Computed values

According to DFT-PBEsol, Cs4Ag2TaNbSe8 in F222 has a mean interatomic distance between tantalum and its 4 nearest neighbouring atoms of 2.413 angstrom.
At the DFT-r2SCAN level, monoclinic Sn2Ta2O7 in C2/m, #12 shows a mean interatomic distance between tantalum and its 4 nearest neighbouring atoms of 1.904 angstrom.
According to DFT-r2SCAN, monoclinic ordered ScTa0.5Nb0.5O4 in C2, #5 has a mean interatomic distance between tantalum and its 4 nearest neighbouring atoms of 1.905 angstrom and a mean interatomic distance between niobium and its 4 nearest neighbouring atoms of 1.895 angstrom.